Relaxed structures from a DFT study of interstitial Na at the Cd core of the Frank partial of interstitial type in CdTe (F-43m)

They can include metastable forms and reference structures, such as a clean host or a free molecule. Learned potentials proposed many of the starting structures, and made any amorphous part.

The defect in the dipole's cell (Cd312NaTe312, net moment 0.6 μB), relaxed in r2SCAN:
625
Lattice="24.1519 -24.6526 0.0031 23.9229 24.6526 -0.1369 0 0 18.5481" pbc="T T T"
Cd 38.9 -4.777 -0.077
Te 33.529 3.315 -0.07
Cd 28.03 4.234 -0.052
Te 19.867 7.143 -0.051
Te 28.037 7.092 -0.08
Cd 22.591 8.015 -0.067
Cd 30.705 8.118 -0.108
Te 22.676 10.868 -0.085
Cd 25.371 11.792 -0.103
Cd 17.416 12.201 -0.065
Te 17.388 15.034 -0.092
Te 27.935 -15.615 -0.034
Cd 30.626 -14.761 -0.027
Te 14.685 -12.539 0.002
Te 30.634 -11.946 -0.028
Cd 33.405 -11.346 -0.027
Cd 25.304 -10.851 -0.037
Te 33.361 -8.496 -0.029
Te 17.358 -8.419 -0.013
Cd 12.053 -8.165 0.015
Te 25.336 -8.013 -0.034
Cd 36.139 -7.946 -0.023
Cd 19.933 -7.165 -0.025
Cd 28.041 -7.111 -0.033
Te 12.225 -5.34 0.044
Cd 6.775 -5.11 0.006
Te 36.078 -5.073 -0.001
Te 19.962 -4.305 -0.021
Te 28.097 -4.261 -0.027
Cd 30.84 -3.441 -0.024
Cd 22.637 -3.307 -0.023
Te 6.727 -2.289 -0.008
Te 22.608 -0.45 -0.026
Te 30.863 -0.549 0.009
Cd 17.058 0.316 -0.029
Cd 33.589 0.328 -0.037
Cd 25.326 0.461 -0.012
Te 17.02 3.328 0.025
Te 25.307 3.315 -0.042
Cd 19.747 4.258 -0.026
Te 11.862 8.562 0.028
Cd 14.703 8.778 -0.02
Te 14.641 11.646 -0.033
Cd 36.901 0.121 0.287
Cd 11.829 5.805 0.295
Cd 40.492 -1.327 2.012
Te 8.112 1.552 2.003
Te 43.102 -2.331 2.127
Cd 13.679 -1.04 2.092
Te 40.528 1.474 2.117
Cd 45.555 2.398 2.142
Cd 34.548 8.684 2.138
Cd 24.128 23.22 2.144
Te 40.249 -5.798 2.201
Cd 43 -5.144 2.181
Te 16.006 -4.687 2.233
Cd 8.076 -1.246 2.218
Cd 5.416 2.397 2.171
Te 12.864 4.114 2.235
Cd 32.126 4.297 2.243
Te 37.415 4.594 2.202
Cd 40.03 5.777 2.174
Te 32.094 7.197 2.208
Cd 26.663 8.018 2.24
Te 26.727 10.869 2.217
Te 34.686 11.529 2.169
Cd 21.373 11.871 2.234
Cd 29.389 11.898 2.199
Te 21.41 14.71 2.209
Te 29.456 14.751 2.186
Cd 24.104 15.598 2.197
Cd 16.084 16.032 2.229
Cd 32.041 15.96 2.185
Te 24.111 18.432 2.173
Cd 26.763 19.414 2.173
Te 24.256 -23.259 2.262
Te 21.383 -19.449 2.274
Cd 24.015 -18.428 2.274
Te 16.026 -16.07 2.297
Te 31.931 -15.746 2.282
Te 23.958 -15.605 2.281
Cd 18.622 -14.896 2.291
Cd 26.618 -14.645 2.279
Te 34.691 -12.345 2.32
Te 18.66 -12.068 2.295
Cd 13.284 -11.753 2.319
Te 26.619 -11.819 2.287
Cd 29.321 -10.961 2.289
Cd 21.274 -10.924 2.286
Te 37.431 -9.046 2.294
Te 21.313 -8.08 2.289
Te 29.328 -8.13 2.293
Cd 15.943 -7.543 2.272
Cd 32.08 -7.431 2.29
Cd 23.984 -7.08 2.289
Te 8.229 -5.863 2.302
Te 32.073 -4.571 2.302
Te 24.028 -4.231 2.289
Cd 18.559 -3.396 2.298
Cd 26.737 -3.316 2.297
Te 2.845 -2.402 2.308
Te 18.501 -0.511 2.299
Te 26.747 -0.461 2.297
Cd 29.474 0.439 2.32
Cd 21.202 0.474 2.289
Te 21.165 3.337 2.292
Te 29.437 3.304 2.27
Cd 23.903 4.228 2.28
Cd 15.653 4.592 2.268
Te 5.063 5.206 2.26
Cd 7.709 6.1 2.27
Te 23.959 7.082 2.255
Te 15.845 7.511 2.285
Cd 18.596 8.227 2.267
Te 18.644 11.088 2.255
Cd 13.347 12.743 2.284
Te 13.426 -8.917 2.351
Cd 10.806 -4.605 2.361
Cd 34.863 -4.005 2.365
Te 34.639 -1.086 2.444
Cd 37.598 1.751 2.411
Cd 10.546 9.485 2.378
Te 10.885 -1.768 2.463
Cd 36.797 -0.369 4.202
Te 39.066 -2.051 4.361
Cd 11.79 5.481 4.444
Cd 25.554 -22.237 4.535
Cd 38.911 -4.851 4.512
Cd 44.396 -1.432 4.455
Te 4.045 1.44 4.469
Te 44.378 1.378 4.471
Cd 41.743 2.26 4.53
Cd 9 2.361 4.534
Te 41.425 5.059 4.491
Te 35.945 7.975 4.482
Cd 30.714 8.121 4.53
Cd 38.495 9.286 4.475
Te 30.76 10.992 4.517
Cd 25.373 11.8 4.536
Cd 33.297 12.319 4.496
Te 25.429 14.644 4.515
Cd 28.09 15.643 4.504
Cd 20.116 15.706 4.528
Te 20.132 18.529 4.501
Te 28.112 18.483 4.482
Cd 22.819 19.404 4.495
Te 22.871 22.235 4.464
Te 25.311 -19.416 4.582
Cd 20.104 -18.512 4.613
Cd 27.949 -18.441 4.58
Te 20.016 -15.707 4.61
Te 27.928 -15.622 4.591
Cd 30.615 -14.763 4.582
Cd 22.648 -14.649 4.606
Te 14.698 -12.532 4.623
Te 30.63 -11.946 4.608
Te 22.635 -11.821 4.61
Cd 33.392 -11.313 4.639
Cd 17.252 -11.234 4.603
Cd 25.307 -10.847 4.61
Te 9.506 -9.491 4.641
Te 33.362 -8.473 4.623
Te 17.341 -8.389 4.591
Te 25.338 -8.01 4.613
Cd 36.15 -7.975 4.633
Cd 19.932 -7.177 4.607
Cd 28.043 -7.11 4.619
Cd 6.802 -5.074 4.597
Te 19.972 -4.317 4.597
Te 28.096 -4.261 4.623
Cd 14.693 -3.945 4.627
Cd 30.844 -3.45 4.628
Cd 22.644 -3.306 4.603
Te 6.845 -2.244 4.561
Cd 4.161 -1.38 4.596
Te 22.626 -0.449 4.598
Cd 17.107 0.415 4.626
Cd 25.346 0.461 4.613
Te 25.314 3.315 4.599
Te 33.564 3.346 4.552
Te 16.972 3.369 4.588
Cd 28.036 4.233 4.592
Cd 19.728 4.259 4.6
Cd 35.849 5.149 4.555
Te 8.982 5.166 4.594
Te 19.865 7.143 4.589
Te 28.045 7.092 4.556
Cd 22.59 8.015 4.575
Te 11.847 8.323 4.63
Cd 14.656 8.744 4.587
Te 22.68 10.87 4.552
Te 14.604 11.609 4.602
Cd 17.381 12.174 4.571
Te 17.37 15.01 4.554
Cd 12.029 -8.125 4.672
Te 12.14 -5.292 4.748
Te 36.099 -5.098 4.686
Te 14.594 -1.087 4.68
Te 30.795 -0.555 4.676
Cd 33.471 0.392 4.701
Te 11.741 1.763 4.941
Cd 11.57 -1.096 5.088
Cd 37.816 1.958 5.379
Cd 40.465 -1.393 6.723
Cd 42.98 -5.155 6.821
Te 43.091 -2.343 6.768
Te 7.7 1.397 6.796
Te 40.283 1.393 6.754
Cd 45.643 2.394 6.766
Te 37.394 4.391 6.784
Cd 39.896 5.754 6.751
Te 32.097 7.195 6.848
Cd 34.543 8.697 6.823
Te 34.684 11.535 6.823
Cd 29.39 11.897 6.837
Te 21.413 14.705 6.845
Te 29.447 14.75 6.826
Cd 24.105 15.601 6.833
Cd 32.027 15.968 6.816
Te 24.129 18.436 6.809
Cd 26.786 19.418 6.799
Cd 24.166 23.236 6.761
Te 24.346 -23.243 6.882
Te 21.431 -19.45 6.915
Te 29.213 -19.401 6.912
Cd 24.048 -18.415 6.906
Te 15.998 -16.082 6.928
Te 31.913 -15.711 6.912
Te 23.986 -15.592 6.917
Cd 18.593 -14.902 6.92
Cd 26.648 -14.629 6.917
Te 34.698 -12.396 6.932
Te 18.641 -12.067 6.924
Cd 13.295 -11.777 6.945
Te 26.649 -11.799 6.924
Cd 21.257 -10.927 6.928
Cd 29.351 -10.918 6.927
Te 37.433 -9.066 6.945
Te 21.301 -8.081 6.929
Te 29.392 -8.08 6.93
Cd 15.974 -7.606 6.939
Cd 32.144 -7.317 6.939
Cd 23.971 -7.078 6.927
Te 8.167 -5.855 6.946
Te 40.225 -5.788 6.852
Te 16.094 -4.756 6.928
Te 32.204 -4.444 6.942
Te 24.014 -4.229 6.929
Cd 18.608 -3.381 6.916
Cd 26.722 -3.316 6.938
Te 2.883 -2.396 6.901
Cd 8.086 -1.417 6.95
Te 35.137 -0.764 6.925
Te 18.549 -0.503 6.92
Te 26.725 -0.461 6.949
Cd 21.238 0.481 6.917
Cd 5.096 2.443 6.872
Te 21.158 3.344 6.919
Te 29.446 3.305 6.911
Cd 23.897 4.23 6.913
Cd 32.142 4.292 6.87
Cd 7.722 6.151 6.9
Te 23.964 7.084 6.892
Te 15.819 7.502 6.922
Cd 26.668 8.019 6.873
Cd 18.59 8.223 6.906
Cd 10.546 9.415 6.921
Te 26.727 10.87 6.855
Te 18.637 11.081 6.889
Cd 21.371 11.865 6.869
Cd 13.346 12.727 6.93
Cd 16.082 16.043 6.873
Te 13.442 -8.943 6.965
Cd 34.988 -3.725 6.983
Cd 29.442 0.439 6.998
Cd 15.917 4.551 6.978
Cd 10.697 -4.528 7.079
Te 12.988 4.733 7.101
Te 10.758 -1.76 7.6
Te 12.038 2.145 7.65
Te 14.541 -0.913 8.818
Cd 9.245 2.523 8.799
Te 39.01 -2.012 9.043
Te 44.305 1.398 9.027
Cd 41.657 2.332 9.043
Cd 44.412 -1.413 9.072
Cd 35.894 4.988 9.146
Te 41.395 5.113 9.057
Te 35.986 7.865 9.093
Cd 38.487 9.274 9.115
Cd 33.286 12.339 9.138
Cd 28.078 15.633 9.145
Te 20.143 18.536 9.131
Te 28.08 18.47 9.133
Cd 22.825 19.425 9.119
Te 22.891 22.256 9.079
Cd 25.496 -22.226 9.248
Te 25.309 -19.405 9.232
Cd 20.098 -18.509 9.218
Cd 27.945 -18.428 9.235
Te 20.013 -15.701 9.233
Te 27.938 -15.611 9.24
Cd 30.628 -14.757 9.247
Cd 22.647 -14.65 9.231
Te 30.637 -11.941 9.246
Te 22.64 -11.821 9.24
Cd 33.407 -11.339 9.248
Cd 25.311 -10.842 9.238
Te 33.365 -8.488 9.247
Te 25.344 -8.004 9.241
Cd 19.935 -7.163 9.249
Cd 28.05 -7.1 9.242
Cd 38.914 -4.812 9.187
Te 28.114 -4.25 9.247
Cd 14.667 -3.757 9.154
Cd 36.99 0.082 9.166
Cd 17.057 0.316 9.246
Te 3.969 1.425 9.228
Te 25.311 3.317 9.233
Te 33.552 3.337 9.202
Cd 28.035 4.236 9.224
Cd 19.747 4.259 9.249
Te 9.062 5.262 9.21
Te 19.866 7.145 9.224
Te 28.041 7.094 9.194
Cd 22.591 8.017 9.208
Cd 30.712 8.115 9.167
Te 22.675 10.871 9.191
Te 30.76 10.99 9.154
Te 14.64 11.647 9.246
Cd 25.369 11.795 9.173
Cd 17.416 12.197 9.212
Te 25.418 14.639 9.155
Te 17.388 15.029 9.19
Cd 20.135 15.716 9.166
Te 14.69 -12.538 9.27
Cd 17.252 -11.261 9.252
Te 9.504 -9.479 9.269
Te 17.36 -8.416 9.259
Cd 12.054 -8.167 9.289
Cd 36.144 -7.945 9.257
Te 12.226 -5.341 9.319
Cd 6.772 -5.108 9.282
Te 36.09 -5.068 9.282
Te 19.964 -4.303 9.254
Cd 30.859 -3.424 9.255
Cd 22.64 -3.305 9.252
Te 6.722 -2.288 9.269
Cd 4.061 -1.395 9.259
Te 30.922 -0.534 9.265
Te 22.613 -0.447 9.25
Cd 33.66 0.392 9.294
Cd 25.333 0.462 9.27
Te 17.019 3.329 9.3
Te 11.862 8.563 9.303
Cd 14.702 8.778 9.256
Cd 11.829 5.806 9.57
Cd 37.754 1.912 10.999
Cd 40.528 -1.359 11.316
Te 8.114 1.552 11.276
Te 43.138 -2.344 11.397
Cd 13.678 -1.041 11.366
Te 40.541 1.438 11.436
Cd 5.419 2.399 11.44
Cd 45.499 2.387 11.369
Cd 40.027 5.8 11.408
Cd 34.568 8.673 11.398
Te 34.693 11.521 11.441
Te 24.104 18.44 11.448
Cd 26.758 19.417 11.449
Cd 24.117 23.226 11.428
Te 24.215 -23.255 11.526
Te 21.395 -19.449 11.541
Cd 24.021 -18.424 11.546
Cd 15.944 -7.544 11.545
Te 40.249 -5.796 11.486
Cd 43.003 -5.152 11.459
Te 16.006 -4.687 11.506
Cd 8.075 -1.246 11.492
Te 29.444 3.299 11.54
Te 12.864 4.115 11.509
Cd 32.132 4.292 11.52
Cd 15.653 4.593 11.543
Te 37.431 4.633 11.489
Te 5.066 5.208 11.534
Cd 7.711 6.103 11.544
Te 23.96 7.083 11.529
Te 32.106 7.194 11.48
Cd 26.665 8.018 11.514
Cd 18.596 8.229 11.543
Te 26.728 10.869 11.491
Te 18.644 11.089 11.534
Cd 21.374 11.872 11.512
Cd 29.391 11.897 11.472
Te 21.409 14.711 11.491
Te 29.457 14.75 11.459
Cd 24.101 15.606 11.472
Cd 16.084 16.036 11.509
Cd 32.042 15.96 11.459
Te 16.026 -16.044 11.569
Te 31.933 -15.743 11.556
Te 23.965 -15.6 11.553
Cd 18.625 -14.885 11.558
Cd 26.623 -14.637 11.553
Te 34.692 -12.341 11.595
Te 18.663 -12.058 11.569
Cd 13.289 -11.757 11.587
Te 26.628 -11.811 11.56
Cd 21.277 -10.917 11.56
Cd 29.33 -10.947 11.564
Te 37.429 -9.035 11.579
Te 13.429 -8.92 11.624
Te 21.317 -8.073 11.563
Te 29.342 -8.116 11.566
Cd 32.093 -7.402 11.565
Cd 23.99 -7.074 11.564
Te 8.23 -5.864 11.576
Cd 10.807 -4.607 11.635
Te 32.1 -4.541 11.58
Te 24.036 -4.225 11.562
Cd 34.894 -3.958 11.648
Cd 18.559 -3.395 11.572
Cd 26.746 -3.309 11.569
Te 2.834 -2.399 11.587
Te 18.502 -0.51 11.573
Te 26.776 -0.455 11.568
Cd 29.517 0.431 11.583
Cd 21.203 0.475 11.563
Te 21.166 3.338 11.565
Cd 23.905 4.229 11.553
Te 15.845 7.511 11.56
Cd 13.347 12.753 11.561
Te 10.885 -1.77 11.737
Te 34.673 -1.034 11.699
Cd 10.547 9.489 11.653
Cd 36.966 -0.112 13.092
Te 39.029 -2.024 13.619
Te 4.041 1.441 13.733
Te 44.364 1.385 13.738
Cd 35.767 5.126 13.743
Te 41.425 5.1 13.744
Cd 11.791 5.482 13.718
Cd 38.488 9.284 13.743
Te 22.853 22.243 13.749
Cd 25.549 -22.236 13.778
Cd 38.895 -4.824 13.785
Te 6.843 -2.244 13.834
Cd 44.371 -1.429 13.75
Cd 41.744 2.316 13.809
Cd 9.002 2.363 13.806
Te 33.544 3.317 13.836
Te 28.049 7.089 13.827
Cd 22.591 8.015 13.849
Te 35.942 7.958 13.759
Cd 30.719 8.119 13.797
Te 22.681 10.87 13.828
Te 30.763 10.99 13.789
Cd 25.374 11.8 13.808
Cd 17.381 12.181 13.848
Cd 33.302 12.313 13.766
Te 25.43 14.645 13.786
Te 17.367 15.017 13.836
Cd 28.091 15.643 13.776
Cd 20.113 15.712 13.809
Te 20.126 18.535 13.788
Te 28.113 18.483 13.753
Cd 22.814 19.412 13.772
Te 25.312 -19.414 13.856
Cd 20.118 -18.501 13.87
Cd 27.95 -18.438 13.854
Te 20.021 -15.697 13.879
Te 27.93 -15.619 13.866
Cd 30.616 -14.758 13.857
Cd 22.654 -14.643 13.876
Te 14.695 -12.532 13.9
Te 30.633 -11.941 13.882
Te 22.639 -11.815 13.883
Cd 33.395 -11.303 13.913
Cd 17.249 -11.233 13.876
Cd 25.311 -10.843 13.883
Te 9.508 -9.496 13.914
Te 33.363 -8.463 13.896
Te 17.341 -8.388 13.865
Cd 12.031 -8.129 13.944
Te 25.343 -8.005 13.886
Cd 36.146 -7.938 13.911
Cd 19.932 -7.175 13.88
Cd 28.048 -7.104 13.892
Cd 6.802 -5.073 13.87
Te 19.973 -4.315 13.87
Te 28.104 -4.256 13.895
Cd 14.694 -3.947 13.9
Cd 30.849 -3.431 13.907
Cd 22.646 -3.304 13.874
Cd 4.159 -1.379 13.868
Te 30.836 -0.541 13.95
Te 22.631 -0.448 13.868
Cd 17.107 0.415 13.9
Cd 25.355 0.46 13.877
Te 25.317 3.314 13.87
Te 16.972 3.369 13.862
Cd 28.04 4.229 13.861
Cd 19.728 4.259 13.873
Te 8.983 5.167 13.868
Te 19.865 7.143 13.863
Te 11.848 8.325 13.904
Cd 14.656 8.747 13.861
Te 14.605 11.612 13.876
Te 12.142 -5.295 14.022
Te 36.082 -5.062 13.987
Te 14.594 -1.088 13.954
Cd 33.565 0.314 14.066
Te 11.742 1.764 14.215
Cd 11.572 -1.095 14.361
Cd 37.764 2.021 14.563
Te 43.019 -2.314 16.048
Cd 40.369 -1.366 16.005
Te 40.301 1.434 16.049
Cd 45.683 2.402 15.991
Te 37.365 4.477 16.027
Cd 39.919 5.799 16.005
Cd 24.167 23.233 16.035
Te 24.377 -23.244 16.144
Te 40.206 -5.762 16.132
Cd 42.962 -5.131 16.096
Te 7.698 1.397 16.066
Cd 5.093 2.443 16.137
Cd 32.135 4.291 16.145
Te 32.091 7.193 16.123
Cd 26.669 8.017 16.143
Cd 34.535 8.692 16.092
Te 26.728 10.868 16.126
Te 34.685 11.53 16.098
Cd 21.371 11.867 16.144
Cd 29.39 11.896 16.107
Te 21.413 14.707 16.122
Te 29.449 14.749 16.097
Cd 24.107 15.598 16.104
Cd 32.029 15.967 16.086
Cd 16.075 16.067 16.149
Te 24.133 18.432 16.078
Cd 26.789 19.416 16.072
Te 21.422 -19.451 16.184
Te 29.212 -19.401 16.185
Cd 24.045 -18.416 16.178
Te 15.997 -16.053 16.209
Te 31.914 -15.71 16.186
Te 23.984 -15.594 16.19
Cd 18.603 -14.892 16.188
Cd 26.647 -14.63 16.191
Te 34.698 -12.395 16.203
Te 18.641 -12.06 16.198
Cd 13.294 -11.778 16.222
Te 26.649 -11.8 16.198
Cd 21.259 -10.925 16.2
Cd 29.351 -10.917 16.201
Te 37.43 -9.059 16.213
Te 13.442 -8.944 16.241
Te 21.3 -8.08 16.202
Te 29.393 -8.079 16.205
Cd 15.973 -7.606 16.214
Cd 32.145 -7.31 16.214
Cd 23.971 -7.079 16.2
Te 8.168 -5.856 16.218
Te 16.094 -4.757 16.203
Te 32.202 -4.438 16.219
Te 24.011 -4.23 16.201
Cd 18.608 -3.381 16.19
Cd 26.72 -3.318 16.207
Te 2.885 -2.397 16.174
Cd 8.088 -1.417 16.22
Te 18.549 -0.503 16.193
Te 26.723 -0.463 16.218
Cd 21.239 0.48 16.186
Te 21.158 3.342 16.192
Te 29.44 3.3 16.185
Cd 23.898 4.228 16.184
Cd 7.722 6.152 16.174
Te 23.965 7.082 16.164
Te 15.819 7.501 16.195
Cd 18.59 8.224 16.18
Cd 10.547 9.416 16.194
Te 18.638 11.082 16.163
Cd 13.346 12.734 16.201
Cd 34.972 -3.642 16.289
Te 35.149 -0.714 16.314
Cd 29.442 0.431 16.251
Cd 15.917 4.55 16.252
Cd 10.698 -4.528 16.351
Te 12.989 4.732 16.375
Te 10.76 -1.76 16.872
Te 12.035 2.145 16.924
Te 14.542 -0.913 18.092
Cd 9.24 2.522 18.072
Te 38.918 -1.971 18.334
Cd 44.404 -1.472 18.342
Te 44.466 1.353 18.311
Cd 41.878 2.262 18.298
Na 38.741 2.926 18.314
Te 41.38 5.06 18.333
Cd 14.666 -3.757 18.428
Cd 35.813 5.026 18.426
Te 35.972 7.878 18.381
Cd 38.487 9.275 18.404
Te 30.757 10.991 18.427
Cd 33.283 12.34 18.409
Te 25.421 14.635 18.426
Cd 28.08 15.63 18.417
Cd 20.133 15.728 18.437
Te 20.14 18.55 18.399
Te 28.084 18.468 18.405
Cd 22.834 19.409 18.391
Te 22.896 22.24 18.351
Cd 25.507 -22.223 18.519
Te 25.303 -19.404 18.506
Cd 20.098 -18.519 18.492
Cd 27.941 -18.431 18.508
Te 20.001 -15.715 18.507
Cd 22.64 -14.663 18.505
Te 22.634 -11.832 18.513
Cd 17.25 -11.264 18.53
Te 9.503 -9.478 18.542
Cd 4.068 -1.396 18.529
Te 3.978 1.424 18.498
Te 9.061 5.261 18.484
